Calculated properties

Compound; Theory; Remark; low-frequency dielectric constant
amorphous (SiO2)0.613(Al2O3)0.227(CaO)0.16; DFT-r2SCAN; a learned potential made the glass; 6.540